Simulation summary

Within r2SCAN, K2CdSnS4 (space group C2, monoclinic) (+0.8% uniaxial strain along [010]) is found to have a static dielectric constant ε0 of 8.7. LiAgMoO4 (space group I-4) was studied in PBEsol, where its single-crystal elastic constant C33 equals 60.71 GPa, its single-crystal elastic constant C44 equals 13.53 GPa, its Poisson's ratio (Hill) equals 0.380, its longitudinal sound speed in the polycrystalline material equals 3.512 km/s, its transverse wave speed cT in a polycrystalline solid equals 1.544 km/s and its Debye temperature ΘD from the average sound velocity equals 208.5 K. MoZn3Ga3 (space group R-3m, rhombohedral) was studied in HSE06, where its electronic density of states near the Fermi level (within about 0.2 eV) equals 0.332 states/eV per atom. Within PBEsol, FrAgF5 (space group C2/m, monoclinic) is found to have an electronic density of states near the Fermi level (within about 0.2 eV) of 0.073 states/eV per atom, a shear modulus (VRH average) of 8.01 GPa, a modulus of elasticity (Hill average) of 21.28 GPa, a Poisson's ratio (Hill) of 0.328, a longitudinal sound speed in the polycrystalline material of 2.400 km/s and a transverse wave speed cT in a polycrystalline solid of 1.214 km/s. Within r2SCAN+D3(BJ)-ATM, Mg2TiZn6 (space group P6/mmm) is found to have an electronic density of states near the Fermi level (within about 0.2 eV) of 0.490 states/eV per atom. Ta5Cu (space group P4/mmm, tetragonal) was studied in PBEsol, where its c-axis resistivity–mean free path product equals 13.83 10⁻¹⁶ Ω m². Within PET-OMAD-S (machine-learned potential), HgZn3Te4 (space group Pmm2) is found to have an incompressibility of 46 GPa. ordered Rb0.5K2.5P (space group P3m1, trigonal) was studied in RS-DDH, where its calculated band gap equals 0.99 eV.